Ba2CeO4 in Pbam by DFT-r2SCAN -> volume 18.6 Å³/atom
RhPtGe in Pnma by DFT-r2SCAN -> formation energy -0.51 eV/atom
Ba2PtAg in Amm2 by DFT-r2SCAN -> density 7.41 g/cm³, energy above competing phases 39 meV/atom, cohesive energy 3.72 eV/atom, states at Fermi level 0.59 per eV per atom
Be3Te2Se in Cmc21 by DD-RSH-CAM -> calculated band gap by DD-RSH-CAM 3.48 eV